{"formula": "Zr₃Ru₃SiP₂", "sg": "P-62m, #189", "xc": "r²SCAN", "formation energy from the elements [eV atom⁻¹]": -1.2}
{"formula": "BaAgScTe₃", "sg": "Cmcm, #63", "xc": "r2SCAN+rVV10", "formation energy from the elements [eV atom⁻¹]": -1.3}
{"formula": "SrIBr", "sg": "P-3m1", "xc": "r²SCAN", "formation energy from the elements [eV atom⁻¹]": -2.2}
{"formula": "Li₃Zn₂FeO₆", "sg": "C2/m, #12", "xc": "r2SCAN+U", "formation energy from the elements [eV atom⁻¹]": -1.7}